DFT results

Formula & Space group & Case & Theory & Remark & Result \\
\hline
CH3N(CH2)CH3 adsorbate on Al3Ta(110), Al-terminated & - & - & RPBE//rev-vdW-DF2 & the same calculation in rev-vdW-DF2 missed its lab check & formation energy (against CH4(g), NH3(g) and H2(g)) 3.16 eV \\
GaAs (F-43m) with Zn on 3.12% of the Ga sites (6.9×10²⁰ cm⁻³) & - & periodic array of neutral dopants, at the undoped r2SCAN lattice, no spin-orbit coupling & TASK on r²SCAN geometries & not checked against measurements & energy of the conduction valley at L relative to the band edge (undoped host) 0.337 eV; change on doping in the energy of the conduction valley at L relative to the band edge 0.004 eV \\
SiH3N(C(CH3)(NCH(CH3)2))(CH(CH3)2)* decomposition to SiH3* and iPr-amd* on NiSi(111) with Ni/Si termination & - & iPr-amd: N,N'-diisopropylacetamidinate & r²SCAN+rVV10//rev-vdW-DF2 & not checked against measurements & reaction energy (each species adsorbed separately) -1.58 eV \\
single water molecule incorporated molecularly or as two hydroxyl groups in amorphous indium gallium zinc oxide (In:Ga:Zn = 1:1:4) & - & at a site beside a void where it rests at charge 0 as two hydroxyls, with O bonded to Zn at 2.06 Å, Zn at 2.07 Å, Zn at 2.14 Å, and O bonded to Ga at 2.02 Å, Zn at 2.03 Å, Zn at 2.24 Å & DD-PBE0 & a learned potential made the glass; not checked against measurements, and a related check on crystals missed; one site in one model & energy as two hydroxyls less that as the whole molecule -0.61 eV \\
wurtzite Al0.67Sc0.33N with La on 12.5% of the cation sites & - & stress-free, one quasi-random Al26Sc16La6N48 cell, single domain & r²SCAN+rVV10 & - & clamped-ion piezoelectric constant e33 -0.62 C/m²; internal-strain part of the piezoelectric constant e33 2.82 C/m²; clamped-ion elastic constant C33 338 GPa \\
pre-reaction complex of the gas-phase protolysis GaF3 + CH3OH → Ga(CH3O)F2 + HF & - & in the singlet electronic state & ωB97M-V//ωB97X-D3(BJ) & not checked against measurements & enthalpy at 298 K relative to the separated reactants -120.7 kJ/mol \\
methylated amorphous SiO2 with 2.8 Si-CH3/nm² and 1.4 OH/nm² (model of SiOCH) & - & reaction O-[C3H9Si]* + Ru(EtCp)(NC4H4) → O-Ru(NC4H4)* + [C3H9Si]EtCp (Ru(EtCp)(NC4H4) = (ethylcyclopentadienyl)(pyrrolyl)ruthenium) at a full inhibitor layer of (dimethylamino)trimethylsilane (bound by SiMe3(NMe2) + H* → SiC3H9* + C2H7N; 0.7 per nm²), supercell area of 1.45 nm² & optB88-vdW//r²SCAN+rVV10 & not checked against measurements; a higher saddle may lie on the way; from a constrained structure, not a true saddle; one patch of a glass that a learned potential made; the slab may have a lower form & transition-state energy (relative to the separated reactants) 3.52 eV; activation barrier (from the adsorbed state) 4.43 eV \\
Re2Al intermetallic & I4/mmm & aluminum-on-rhenium antisite (AlRe) & r²SCAN + dilute-defect thermodynamics & not checked against measurements & effective (Arrhenius) formation energy at 300 °C (stoichiometric crystal) 1.39 eV; effective (Arrhenius) formation energy at 300 °C (0.2 at.% excess Al) 0.00 eV; effective (Arrhenius) formation energy at 300 °C (0.2 at.% excess Re) 2.77 eV \\